Simulation summary

r²SCAN predicts that a (10-10)-oriented surface of Au2U (No. 191) (16.6 Å film) (remark: not the ground state) has a work function Φ of 4.6 eV.
r2SCAN+D3(BJ) gives a (110)-oriented surface of Al3Pd7 (No. 12) (11.6 Å film) a work function Φ of 4.6 eV.